Calculated properties

At the r2SCAN level, Hg2GeSe4 (space group I-4) (+1% biaxial strain in the (100) plane) shows an E(ε) − E(0) of 0.573 meV/atom and a direction-averaged in-plane stress σip (positive for tension) of 0.379 GPa.
According to PBEsol, In2Ga2AlAs5 (space group Cm) (+1.5% uniaxial strain along [001], other dimensions held) has an E(ε) − E(0) of 1.530 meV/atom and a stress along the uniaxial loading direction (positive for tension) of 1.392 GPa.
According to PBEsol, BiIn3O6 (space group R3) ((11-20) biaxial strain, ε = -1%) has an E(ε) − E(0) of 1.836 meV/atom and a direction-averaged in-plane stress σip (positive for tension) of -1.955 GPa.
At the GFN1-xTB (tight binding) level, α-Ga2O3 (space group R-3c) (-2% biaxial strain in the (0001) plane) shows an E(ε) − E(0) of 7.991 meV/atom and a direction-averaged in-plane stress σip (positive for tension) of -6.326 GPa.
According to LDA, PtS2 (space group P-3m1) (+2% biaxial strain in the (0001) plane, other dimensions held) has an E(ε) − E(0) of 13.49 meV/atom and a direction-averaged in-plane stress σip (positive for tension) of 6.317 GPa.
According to PET-OMAD-S (machine-learned potential), TaTiC2 (space group R-3m) (under uniaxial strain of +2.4% in the [1-100] direction) has an E(ε) − E(0) of 6.710 meV/atom and a stress along the uniaxial loading direction (positive for tension) of 8.765 GPa.
According to PET-OMat-S (machine-learned potential), Ti3SnO8 (space group C2/m) (-1.2% biaxial strain in the (001) plane) has an E(ε) − E(0) of 3.080 meV/atom and a direction-averaged in-plane stress σip (positive for tension) of -3.720 GPa.
At the RPBE level, SnGeO4 (space group Cmmm) (applied [100]–[001] shear of +1.5%) shows an E(ε) − E(0) of 1.039 meV/atom and a shearing stress (τ) of 1.944 GPa.